formula, symmetry, system, method, remark, result
"Si(110), with one H on each top Si atom, after replacing 4.8 H per nm² by Br", -, "removal of one surface atom as SiBr(g), 1.25 nm² cell", HSE06//r2SCAN+rVV10, not checked against measurements; an upper bound, "removal energy (at the easiest site found, with any ligands taken from the surface) 5.14 eV"
aqueous cleavage of the Si-N bond of Si(NH2)3-NHSiH3 (a cluster model of silicon nitride) by HO2⁻ (keeping its O-O bond), -, "3 additional explicit water molecules, 1 M etchant, associative mechanism", ωB97M-V/SMD//B3LYP-D4, this method missed its lab check, electronic energy of the product complex relative to the separated reactants -59.4 kJ/mol
gaseous Ti(NEt2)(OMe)3, -, -, PBE0-D3(BJ), -, Ti-N distance (centre to ligand) 1.881 Å; shortest Ti-O distance (centre to ligand) 1.790 Å; longest Ti-O distance (centre to ligand) 1.800 Å; intrinsic atomic orbital charge on the central Ti 1.45 e; Bader charge on the central Ti 2.26 e
hydrogenated amorphous silicon carbide (SiC:H) with 42% H (modelled as Si40C44H60), -, "one HF molecule, at one cell's bottleneck, centred 1.34 Å from the nearest atom of the undisturbed glass, closest contact H to H 1.24 Å", PBE0-D3(BJ) on r2SCAN+rVV10 geometries, not checked against measurements; the glass is a bond-switching model, "barrier to permeation (highest point of the easiest path through the glass, relative to the free gas) 0.15 eV; barrier to diffusion (highest point of the easiest path through the glass, relative to the lowest site) 0.51 eV"
"ClF3 on unpassivated, bare Mo(110)", -, "coverage 0.89 per nm², reacted: split into Cl (on Mo) and 3 × F (on Mo), 3 Cl-F bonds opened", r2SCAN+rVV10, this method missed its lab check, reactive adsorption energy from the gas (negative if exothermic) -13.94 eV
non-crystalline SiO2 with 4.1 surface OH groups per square nanometer, -, "reaction CH3O3S* + H2 → MeSO3H + H* at a full inhibitor layer of methanesulfonic acid (bound by MeSO3H + OH* → CH3SO3* + H2O; 3.4 per nm²), 10 Pa gas pressure, 1.45 nm² cell", transition-state theory on r2SCAN+rVV10, this method missed its lab check on layers' densities and losses; one patch of a glass that a learned potential made; the loss may only thin the layer; the slab has a lower form, "log10 of the net rate per site in s⁻¹, ignoring competing reactions (150 °C) -18.4; log10 of the net rate per site in s⁻¹, ignoring competing reactions (250 °C) -14.4; log10 of the net rate per site in s⁻¹, ignoring competing reactions (350 °C) -11.8; log10 of the net rate per site in s⁻¹, ignoring competing reactions (450 °C) -9.9"
"p(2×2)-O/Ir(111) (0.25 ML, fcc hollow)", -, "C atom (in C2H5; bonded to 2 H and C, and to Ir of the surface) of reacted ZnEt2 (split into C2H5Zn (on Ir) and C2H5 (on Ir)), adsorbate coverage of 0.98 per nm²", r2SCAN ΔSCF on r2SCAN+rVV10 geometries, "its lab check passed, but had no case like this; other products may be lower", "core-level C 1s binding energy (from the Fermi level, calibrated to one measured line) 282.69 eV"
amorphous ternary oxide containing indium and gallium in a mole ratio of 1 to 5, -, "O atom (neighbours Ga at 1.82 Å (which has 4 O), Ga at 1.88 Å (4 O), Ga at 2.04 Å (4 O); 2.3 Å from the defect) at an O vacancy (charge 0; the missing O was bonded to 3 Ga; nearest metals Ga at 1.5 Å, Ga at 1.6 Å, Ga at 2.2 Å, Ga at 3.5 Å and Ga at 3.9 Å)", r2SCAN, "such values missed their lab check; a learned potential made the glass; the sign means little, as η is near 1", quadrupole coupling C_Q of ¹⁷O -5.08 MHz; field-gradient asymmetry η 0.98
"reactant-side complex (gas-phase protolysis, NbCl5 + H2O2 → Nb(OOH)Cl4 + HCl)", -, singlet spin state, ωB97X-D3(BJ), -, entropy at 298 K and 1 bar relative to the separated reactants -151.0 J/(mol K); total Hirshfeld charge on the first reactant's atoms -0.12 e
orthorhombic CaPtCd, "Pnma, #62", "r2SCAN-relaxed structure, b < a < c", HSE06, -, "product ρλ of resistivity and mean free path (constant mean free path, along a) 18.4 ×10⁻¹⁶ Ω m²; product ρλ of resistivity and mean free path (constant mean free path, along b) 16.4 ×10⁻¹⁶ Ω m²; product ρλ of resistivity and mean free path (constant mean free path, along c) 15.7 ×10⁻¹⁶ Ω m²; product ρλ of resistivity and mean free path (constant mean free path, from the conductivity's mean over directions) 16.8 ×10⁻¹⁶ Ω m²"
cubic RuAl, "Pm-3m, #221", "freestanding 0.42-nm-thick (110)-oriented thin film, 2-monolayer film, J ∥ [001], 300 K", r2SCAN, not checked against measurements, ballistic conductance per width (Fermi level shifted by -0.2 eV) 5.49 G₀/nm; ballistic conductance per width (Fermi level shifted by -0.1 eV) 5.43 G₀/nm; ballistic conductance per width (Fermi level shifted by +0.1 eV) 4.63 G₀/nm; ballistic conductance per width (Fermi level shifted by +0.2 eV) 4.38 G₀/nm
non-crystalline HfO2 with 6.7 surface OH groups per square nanometer, -, "reaction O-H* + HfCl4 → O-HfCl3* + HCl at a full inhibitor layer of HCOOH (bound by HCOOH + OH* → CHO2* + H2O; 6.7 per nm²), less one molecule per cell,, 10 Pa gas pressure, 1.19 nm² cell", transition-state theory on optB88-vdW//r2SCAN+rVV10, "not checked against measurements; from a constrained structure, not a true saddle; one patch of a glass that a learned potential made; with estimated vibrations", log10 of the rate constant of the reaction from the adsorbed state in s⁻¹ (250 °C) -9.0